Simulation summary

crystal, symmetry, method, color coordinate L*, CIE a*, yellowness (b*), chroma (C*ab)
Cu6TiSc5, "Immm, no. 71", r²SCAN, 69, 7, 7, 10